Computed values

compound, symmetry, system, method, density of states within about 0.2 eV of the Fermi level [states/eV per atom]
Hf4Zr2FeAs2, "Amm2, no. 38", -3% uniaxial deformation along [010], r2SCAN+SOC, 0.843
Hf6CrSn2, "P-62m, no. 189", +3.6% (10-10) biaxial strain, WC, 0.799